DFT results

compound & symmetry & system & method & remark & surface energy [J/m2] \\
\hline
(001)-oriented MgCd₂BeS₄ surface & I-4, No. 82 & - & r2SCAN & - & 0.77 \\
(20-3)-oriented Ba₃La₂GeS₄ surface & Cm, No. 8 & - & r2SCAN & may be polar & 0.48 \\
(331)-oriented MgZrRh₂ surface & Fm-3m, No. 225 & - & PBEsol & - & 2.10 \\
Nb3Co3CuInSn2 & Imm2 & (001) surface, no spin & r2SCAN & may be polar & 2.24 \\
Fe3CoSi4 & R3 & (2-1-13) surface & r2SCAN & - & 2.31 \\
(100)-oriented BaRhPdInPb surface & P4/nmm, No. 129 & - & r2SCAN & - & 0.78 \\
(110)-oriented TaNi₂Ru surface & Cmcm, No. 63 & spin-restricted & PBEsol & - & 2.89 \\
VTc2Ge & Fm-3m & (331) surface & r²SCAN+rVV10 & - & 3.00 \\
(0001)-oriented LiMgPtGa surface & P-3m1, No. 164 & - & r²SCAN+rVV10 & - & 0.68 \\
phosphorus pentoxide (P₂O₅) & C2/c, No. 15 & (110) slab & r2SCAN & - & 0.64 \\
(011)-oriented CuZn₂Al surface & Pmm2, No. 25 & - & r2SCAN & - & 0.74 \\
Si2ON2 & Cmc21 & (010) surface & r2SCAN & - & 2.27 \\
(20-21)-oriented CaAl₂SiC₃ surface & P6₃mc, No. 186 & - & r2SCAN & may be polar & 1.73 \\
(110)-oriented chalcopyrite Ga₂AsP surface & - & - & r2SCAN & - & 0.81 \\
Pb2Sc6N3S2 & R-3m & (0001) surface & r2SCAN & - & 0.38 \\
Cu5Si & P-62m & (11-20) surface & r2SCAN & - & 1.34 \\